First-principles data

We ran PET-OMat-S+D3(BJ) (machine-learned potential) on HfZr3Si2N8 in Pm and found that its formation enthalpy is -1.3 eV per atom.